r²SCAN on HSE06 geometries run on diamond cubic Si (Fd-3m), zinc-antimony pair (Zn_Si–Sb_Si), charge 0, spin 1/2, about Cs symmetry, nucleus: Si with 1 Zn at 2.32 Å and 3 Si at 2.33 to 2.34 Å, 4.01 Å from the atom with the most spin (remark: probably depends on the cell's size; rough, as it's sensitive to the k-mesh; the isotropic part lacks core polarization) finished: ²⁹Si a_iso = 6.89 MHz, axial component b of the ²⁹Si hyperfine tensor (A∥ = a + 2b) = -1.22 MHz